Simulation summary

[DFT-r2SCAN] am-InGaZnO4, In atom (bonded to 5 O; 3.21 Å from the defect) at interstitial H (charge -1; as a hydroxyl; nearest metals Ga at 2.5 Å, Ga at 2.7 Å, In at 2.7 Å, Zn at 2.7 Å and Ga at 2.8 Å) (remark: such values missed their lab check, which had only other elements; a learned potential made the glass; it may ionize in a larger cell; metals trap two of the electrons, and in HSE06 such forms are almost never as stable as charge +1; includes a lasting rearrangement of the glass): ¹¹⁵In nuclear quadrupole coupling constant (C_Q) = 258 MHz, electric field gradient asymmetry parameter = 0.21
[DFT-r2SCAN] Si, Zn substitutional (ZnSi), net spin 1 μB at charge -1 and 0 μB at charge -2 (remark: this level is far from its measurements; this method missed its lab check): E(-1/-2) - E_VBM = 0.46 eV, E_CBM - E(-1/-2) = 0.31 eV; vs experiment: Si (Fd-3m): defect level above the valence band = 0.32 eV (for Zn, double acceptor, 0/-, substitutional), defect level below the conduction band = 0.55 eV (for Zn, acceptor, second (upper) level, -/2-)